Computed values

[LAK on r2SCAN geometries] amorphous InGaO_x (In/Ga = 3/1), O atom (bonded to 3 In and 1 Ga; 2.75 Å from the defect) at interstitial H (charge +1; as a hydroxyl; nearest metals In at 2.6 Å, Ga at 2.6 Å, Ga at 2.7 Å, In at 2.9 Å and In at 2.9 Å) (remark: such values missed their lab check; a learned potential made the glass): quadrupole coupling C_Q of ¹⁷O = 2.71 MHz
[LAK on r2SCAN geometries] amorphous InZnO_x (In/Zn = 1/2), O atom (bonded to 2 In and 2 Zn; to 2 In and 3 Zn without the defect; 4.00 Å from the defect) at an O vacancy with one H 2.6 Å away (charge -1; as H on metal; the missing O was bonded to 2 In and 1 Zn; the metals nearest to the vacant site are Zn at 1.7 Å, In at 1.7 Å, In at 1.9 Å, In at 3.2 Å and Zn at 3.7 Å) (remark: such values missed their lab check; a learned potential made the glass; metals trap two of the electrons, and in HSE06 such forms are almost never as stable as charge +1): quadrupole coupling C_Q of ¹⁷O = 2.16 MHz
[LAK on r2SCAN geometries] amorphous Ga-Zn oxide (Ga:Zn = 5:1), O atom (bonded to 2 Ga and 2 Zn; 3.22 Å from the defect) at an O vacancy (charge +2; the missing O was bonded to 3 Ga; nearest metals Ga at 1.6 Å, Ga at 2.2 Å, Ga at 2.6 Å, Ga at 3.3 Å and Ga at 3.4 Å) (remark: such values missed their lab check; a learned potential made the glass; includes a lasting rearrangement of the glass): quadrupole coupling C_Q of ¹⁷O = 2.42 MHz
[HSE06 on r2SCAN geometries] amorphous indium gallium zinc oxide with an atomic ratio of In:Ga:Zn = 1:3:2, O atom (bonded to 1 Ga and 2 Zn; to 1 In, 1 Ga and 2 Zn without the defect; 3.80 Å from the defect) at an O vacancy holding one H (charge -1; as H on metal; the missing O was bonded to 2 In, 1 Ga and 1 Zn; nearest metals Ga at 2.1 Å, In at 2.2 Å, Zn at 2.2 Å, In at 2.4 Å and Zn at 3.2 Å) (remark: such values missed their lab check; a learned potential made the glass; it may ionize in a larger cell; metals trap two of the electrons, and in HSE06 such forms are almost never as stable as charge +1): quadrupole coupling C_Q of ¹⁷O = 2.23 MHz
[r2SCAN with semicore states] amorphous indium gallium zinc oxide with an atomic ratio of In:Ga:Zn = 2:3:1, O atom (bonded to 2 In, 1 Ga and 1 Zn at 2.02 to 2.37 Å), undefected host, quenched structure no. 6 (remark: such values missed their lab check; a learned potential made the glass): quadrupole coupling C_Q of ¹⁷O = -0.50 MHz
[r2SCAN] amorphous GaZnO_x (Ga/Zn = 1/5), O atom (bonded to 4 Zn; 3.19 Å from the defect) at interstitial H (charge +1; as a hydroxyl; nearest metals Zn at 2.4 Å, Zn at 2.5 Å, Zn at 2.6 Å, Zn at 2.8 Å and Zn at 2.8 Å) (remark: such values missed their lab check; a learned potential made the glass): quadrupole coupling C_Q of ¹⁷O = 1.83 MHz, field-gradient asymmetry η = 0.86
[HSE06 on r2SCAN geometries] amorphous indium gallium zinc oxide with an atomic ratio of In:Ga:Zn = 3:1:2, O atom (bonded to 1 In, 1 Ga and 2 Zn; 3.33 Å from the defect) at an O vacancy (charge 0; the missing O was bonded to 1 In and 2 Zn; nearest metals Zn at 1.7 Å, Zn at 1.8 Å, In at 1.8 Å, In at 3.2 Å and Ga at 3.5 Å) (remark: such values missed their lab check; a learned potential made the glass; the sign means little, as η is near 1): quadrupole coupling C_Q of ¹⁷O = 1.56 MHz
[LAK on r2SCAN geometries] amorphous indium gallium zinc oxide with an atomic ratio of In:Ga:Zn = 2:1:3, O atom (bonded to 1 In, 1 Ga and 2 Zn; 2.41 Å from the defect) at an O vacancy holding one H (charge -1; as H on metal; the missing O was bonded to 2 In, 1 Ga and 1 Zn; nearest metals In at 1.8 Å, In at 2.2 Å, Ga at 2.4 Å, Zn at 2.8 Å and Zn at 3.4 Å) (remark: such values missed their lab check; a learned potential made the glass; it may ionize in a larger cell; metals trap two of the electrons, and in HSE06 such forms are almost never as stable as charge +1; includes a lasting rearrangement of the glass): quadrupole coupling C_Q of ¹⁷O = -1.71 MHz